First-principles data

Q: What does r2SCAN+rVV10 give for the band of the bend of OH bonded to Si (mixed with the Si-O stretch of OH bonded to Si; O-C stretch of CH3 bonded to O; 2 modes per cell) at the reacting site after the step O-H* + Si(nPr)(OMe)3 → O-Si(nPr)(OMe)2* + MeOH on amorphous SiO$_2$ surface model (OH coverage = 4.1 nm⁻²) (A$_{cell}$ = 1.5 nm²) (remark: not checked against measurements; one small patch, and a learned potential made the glass; the product may have lower forms)?
A: The IR band intensity per simulation cell (electric field along the surface normal) is 37 km/mol.